With HSE06, we obtain for monoclinic Ag3SbTe4 in C2/m a density of states within about 0.4 eV of the Fermi level of 0.353 states/eV per atom.
Calculations on tetragonal HfZrTa2Ge2 in I4mm (-0.5% uniaxial strain along [110]) with PBEsol yield a lowest optical phonon at the zone centre (negative if imaginary) of 99.61 cm⁻¹.
Calculations on tetragonal Mg2SnGeP4 in I-4 with PBEsol (remark: doubtful) yield a mean electron mass of 0.21 m_e.
Calculations on triclinic Ag2TlBiI4Br2 in P1 (on the lattice of Na2TlBiI4Br2) with PBEsol yield a lowest optical phonon at the zone centre (negative if imaginary) of 21.53 cm⁻¹, a mean electronic relative permittivity of 5.800 and a long-wavelength refractive index (mean over directions) of 2.408.
Calculations on tetragonal K2AsF5 in I4mm with PBEsol yield a static permittivity of 7.8.
With r2SCAN, we obtain for Mg3ZnSe2Te2 in Amm2 a density of 3.978 g/cm³, a mean distance to the nearest neighbour of 2.588 Å, a lattice constant a of 4.322 Å, a lattice constant b of 8.708 Å, a lattice constant c of 12.23 Å and a mean distance from the Mg site to its 4 nearest neighbours of 2.676 Å.
With HISS, we obtain for tetragonal BaZnGa3 in I4mm a calculated band gap of 0.00 eV.
With OFR2, we obtain for Ba2Cu3S5 in Cmmm a density of states within about 0.2 eV of the Fermi level of 0.327 states/eV per atom.